Mg2Cu4SiGeS6Se2 (#8) was studied in HSE06, where its energy of mixing from MgCu2SiS3Se and MgCu2GeS3Se in the Cm structure equals 1.017 meV/atom.